First-principles data

Compound  Space group  System  Functional  Remark  Result  observed
Sr3Al3Ge2NbO14  P321  -  LDA  -  E_f -3.05 eV/atom  -
CdHg3Se2Te2  R3m  (11-20) surface, 6.7 Å film  HSE12  -  theoretical E_gap 1.80 eV  -
bismuth indate (BiInO3)  R3c  Ge-on-Bi substitution, site fraction 1/8  SOGGA  -  total spin moment per cell 0.999 μB; largest on-site spin moment 0.325 μB  -
Zn2PAt  I-42d  -  PBEsol  -  elastic-constant Debye temperature TD 202.8 K  -
dicalcium stannate (Ca2SnO4)  Pbam  As-on-O substitution (4-fold site), site fraction 1/16  AM05  -  total spin moment per cell 1 μB; largest on-site spin moment 0.638 μB  -
TlCdSbCl6  P312  (11-20)-oriented surface, 3.4 Å slab  HSE06  -  surface energy 0.14 J m⁻²  -
Cs2TlSb  Imm2  (100)-oriented surface, 11.5 Å slab  r2SCAN+D3(BJ)-ATM+SOC  -  theoretical E_gap 0.34 eV  -
La4Sc  I4/mmm  (101)-oriented surface, 7.2 Å slab  HSE06  -  theoretical E_gap 0.00 eV  -
Ag8Cu  P-1  (010)-oriented surface, 9.7 Å slab  r2SCAN  -  work function 4.19 eV  -
V7Pd  I4/mmm  neutral vanadium vacancy (next to 4 Pd and 10 V), 32-site supercell  r2SCAN+rVV10  -  N(E) within ~0.4 eV of EF 1.074 states/eV per atom  -
Hf5Zn  Cmmm  -  r2SCAN+SOC  doubtful: it includes the strain energy of another functional's geometry  E_f 0.00 eV/atom  -
Ti3Ni4As4  I-42m  Ge-on-As substitution (site 2 of 2), site fraction 1/12  r2SCAN  -  lattice parameter a 5.578 Å; unit cell dimension c 11.05 Å; avg. dopant–NN distance (4 neighbors) 2.424 Å; ΔV_atom/V_atom 0.095 %  -
Ta2W2O11  R-3m  -  DD-r2SCANH  -  theoretical largest eigenvalue gap in the neighborhood of the Fermi level 5.415 eV; theoretical energy gap between occupied and unoccupied states 5.415 eV  -
LiCN4H2O  P-1  nanosheet, 1 ML  r2SCAN+D3(BJ)  -  E_f -0.42 eV/atom  -
ScInZnSe3  Cmcm  (110)-oriented surface, 3.7 Å slab  optPBE-vdW  -  ionization potential 5.19 eV  -
K2HgSeTe  P21/m  -  r2SCAN+D3(BJ)-ATM  -  hole effective mass mh* harmonically averaged over directions 0.379 m_0  -
Au5Sn  R32  Pb-on-Sn substitution, site fraction 1/4  PBEsol  -  energy of substitution 0.56 eV  -
wurtzite cadmium monosulfide  P63mc  -  HSE06  -  lattice parameter a 4.170 Å; unit cell dimension c 6.774 Å  a = 4.136, c = 6.713 Å (hexagonal)
Mg4RhNi  P4/mmm  neutral Rh vacancy, 24-atom supercell, referenced to the pure elements  HSE06  doubtful: it includes the strain energy of another functional's geometry  energy of formation 1.94 eV  -
Ba3Mg2Zn  P4/mmm  (110) surface, 11.6 Å film  HSEsol  doubtful: it includes the strain energy of another functional's geometry  surface energy 0.45 J m⁻²  -
LaRhNiSnSb  P4/nmm  (100)-oriented surface, 8.8 Å slab  SG4  doubtful  N(E) within ~0.2 eV of EF 0.582 states/eV per atom  -
ZrGe2N4  R3m  Fe substituting for Ge (3-fold site), 1 in 8  LDA  -  total spin moment per cell 4 μB; largest on-site spin moment 3.030 μB  -
magnesium diboride (MgB2)  -  thin film exposing the (10-11) face, thickness ≈ 11 Å  LDA  -  work function 3.78 eV  -
germanium(II) selenide (GeSe)  -  nanosheet  LDA  doubtful  electron affinity (EA) 3.72 eV  -
Mg2IrSi2  P4/mbm  neutral Si interstitial, 40-atom cell, from the pure elements  PBEsol  -  energy of formation 0.36 eV  -
Cu2CoSiO5  C2/m  neutral Si on the Co site, 36-atom supercell, referenced to the pure elements  HSE06  doubtful: it includes the strain energy of another functional's geometry  energy of formation 0.26 eV  -
ordered Sc4Se2.5S0.5  Immm  -  MACE-MPA-0 (machine-learned potential)  -  V/N 21.5 Å^3/atom  -
wolframite-type zinc molybdenum oxide  -  W-on-Zn substitution, site fraction 1/4  r2SCAN  -  lattice parameter a 4.670 Å; unit cell dimension b 5.647 Å; unit cell dimension c 4.971 Å; avg. dopant–NN distance (6 neighbors) 1.921 Å; ΔV_atom/V_atom 0.142 %  -
TiMoS3Se  R3m  -  LDA  -  N(E) within ~0.4 eV of EF 0.345 states/eV per atom  -
Mg3Y3Ir2Al  P31m  Co-on-Ir substitution, site fraction 1/6  HSE06  doubtful: it includes the strain energy of another functional's geometry  energy of substitution 2.72 eV  -
iron trigallide (FeGa3)  P42/mnm  Na-on-Ga substitution (3-fold site), site fraction 1/24  PET-OMat-S (machine-learned potential)  -  energy of substitution 1.83 eV  -
ZrNb3C3  R3m  (11-20)-oriented surface, 6.3 Å slab  HISS  -  N(E) within ~0.2 eV of EF 0.503 states/eV per atom  -